Calculations on Y2ZnS in Cmcm with DFT (r2SCAN) yield a phonon-limited resistivity at 300 K along the most conductive direction (r2SCAN) of 48.34 μΩ·cm, a maximum-to-minimum directional resistivity ratio from the r²SCAN functional of 1.89, a r2SCAN electron-phonon resistivity at 77 K in the Ziman approximation of 11.69 μΩ·cm, a temperature coefficient of resistivity (TCR) due to electron-phonon scattering at 300 K, calculated with r2SCAN of 0.351 % per K, a τ_Drude (300 K, r2SCAN) of 7.3 fs and a plasma energy ħω_p (r2SCAN) of 3.28 eV.
Calculations on Sc2IrGa in Fm-3m, #225 with DFT (r2SCAN) yield a phonon-limited resistivity at 300 K along the most conductive direction (r2SCAN) of 28.54 μΩ·cm, a maximum-to-minimum directional resistivity ratio from the r²SCAN functional of 1.00, a r2SCAN electron-phonon resistivity at 77 K in the Ziman approximation of 5.79 μΩ·cm, a phonon-limited temperature coefficient of resistivity α (300 K) of 0.349 % per K, a τ_Drude (300 K, r2SCAN) of 8.8 fs and a plasma energy ħω_p (r2SCAN) of 4.41 eV.
Calculations on Ti3Si2 in P4/mbm, #127 with DFT (r2SCAN) yield a phonon-limited resistivity at 300 K along the most conductive direction (r2SCAN) of 21.26 μΩ·cm.
With DFT (r2SCAN), we obtain for Er4Ni3Ir in Pmm2 a phonon-limited resistivity at 300 K along the most conductive direction (r2SCAN) of 23.25 μΩ·cm.
Calculations on Ti2AlN in P63/mmc with DFT (r2SCAN) yield a phonon-limited resistivity at 300 K along the most conductive direction (r2SCAN) of 15.91 μΩ·cm, a maximum-to-minimum directional resistivity ratio from the r²SCAN functional of 1.51, a r2SCAN electron-phonon resistivity at 77 K in the Ziman approximation of 0.95 μΩ·cm, a temperature coefficient of resistivity (TCR) due to electron-phonon scattering at 300 K, calculated with r2SCAN of 0.456 % per K, a τ_Drude (300 K, r2SCAN) of 17.6 fs and a plasma energy ħω_p (r2SCAN) of 3.94 eV.
Calculations on Zr8C4O3 in R-3m, #166 with DFT (r2SCAN) yield a phonon-limited resistivity at 300 K along the most conductive direction (r2SCAN) of 34.69 μΩ·cm, a maximum-to-minimum directional resistivity ratio from the r²SCAN functional of 2.21, a r2SCAN electron-phonon resistivity at 77 K in the Ziman approximation of 3.55 μΩ·cm, a phonon-limited temperature coefficient of resistivity α (300 K) of 0.429 % per K, a τ_Drude (300 K, r2SCAN) of 10.9 fs and a plasma energy ħω_p (r2SCAN) of 3.25 eV.
With DFT (r2SCAN), we obtain for Hf5B6 in Cmmm, #65 a phonon-limited resistivity at 300 K along the most conductive direction (r2SCAN) of 10.92 μΩ·cm.
With DFT (r2SCAN), we obtain for MgHfB4 in P6/mmm a phonon-limited resistivity at 300 K along the most conductive direction (r2SCAN) of 6.46 μΩ·cm.
With DFT (r2SCAN), we obtain for LaNiIn4 in Cmcm, #63 a phonon-limited resistivity at 300 K along the most conductive direction (r2SCAN) of 16.98 μΩ·cm.
Calculations on Sr2PdCu in P21/m, #11 with DFT (r2SCAN) yield a phonon-limited resistivity at 300 K along the most conductive direction (r2SCAN) of 8.88 μΩ·cm.
Calculations on TiVN in P4/nmm, #129 with DFT (r2SCAN) yield a phonon-limited resistivity at 300 K along the most conductive direction (r2SCAN) of 14.09 μΩ·cm, a maximum-to-minimum directional resistivity ratio from the r²SCAN functional of 1.54, a r2SCAN electron-phonon resistivity at 77 K in the Ziman approximation of 0.97 μΩ·cm, a temperature coefficient of resistivity (TCR) due to electron-phonon scattering at 300 K, calculated with r2SCAN of 0.452 % per K, a τ_Drude (300 K, r2SCAN) of 13.2 fs and a plasma energy ħω_p (r2SCAN) of 4.81 eV.
With DFT (r2SCAN), we obtain for Mo3B2 in P4/mbm, #127 a phonon-limited resistivity at 300 K along the most conductive direction (r2SCAN) of 19.27 μΩ·cm.
With DFT (r2SCAN), we obtain for Y3Pd4 in R-3, #148 a phonon-limited resistivity at 300 K along the most conductive direction (r2SCAN) of 30.66 μΩ·cm.
With DFT (r2SCAN), we obtain for Li2AgIn in F-43m, #216 a phonon-limited resistivity at 300 K along the most conductive direction (r2SCAN) of 8.02 μΩ·cm, a maximum-to-minimum directional resistivity ratio from the r²SCAN functional of 1.00, a r2SCAN electron-phonon resistivity at 77 K in the Ziman approximation of 1.39 μΩ·cm, a temperature coefficient of resistivity (TCR) due to electron-phonon scattering at 300 K, calculated with r2SCAN of 0.366 % per K, a τ_Drude (300 K, r2SCAN) of 10.7 fs and a plasma energy ħω_p (r2SCAN) of 7.54 eV.
Calculations on TaNb4C4 in I4/m, #87 with DFT (r2SCAN) yield a phonon-limited resistivity at 300 K along the most conductive direction (r2SCAN) of 30.37 μΩ·cm.
Calculations on Y6BeSe5 in C2/m, #12 with DFT (r2SCAN) yield a phonon-limited resistivity at 300 K along the most conductive direction (r2SCAN) of 29.31 μΩ·cm.
Calculations on NiAs-type CuSn in P63/mmc with DFT (r2SCAN) yield a phonon-limited resistivity at 300 K along the most conductive direction (r2SCAN) of 5.43 μΩ·cm.
Calculations on Pr2Er3Se6 in C2/m with DFT (r2SCAN) yield a phonon-limited resistivity at 300 K along the most conductive direction (r2SCAN) of 26.91 μΩ·cm.
Calculations on Sc6Te2Se in C2/m, #12 with DFT (r2SCAN) yield a phonon-limited resistivity at 300 K along the most conductive direction (r2SCAN) of 58.51 μΩ·cm.
With DFT (r2SCAN), we obtain for Sr2CuGeSi2 in Fmmm a phonon-limited resistivity at 300 K along the most conductive direction (r2SCAN) of 32.18 μΩ·cm.
With DFT (r2SCAN), we obtain for ScHf6N8 in Fm-3m, #225 a phonon-limited resistivity at 300 K along the most conductive direction (r2SCAN) of 16.48 μΩ·cm.
Calculations on Zr3GaO in Cmcm, #63 with DFT (r2SCAN) yield a phonon-limited resistivity at 300 K along the most conductive direction (r2SCAN) of 21.83 μΩ·cm.
Calculations on Y3Pd2 in R-3, #148 with DFT (r2SCAN) yield a phonon-limited resistivity at 300 K along the most conductive direction (r2SCAN) of 191.63 μΩ·cm.
Calculations on CaAu3In3 in Pmmn, #59 with DFT (r2SCAN) yield a phonon-limited resistivity at 300 K along the most conductive direction (r2SCAN) of 17.05 μΩ·cm.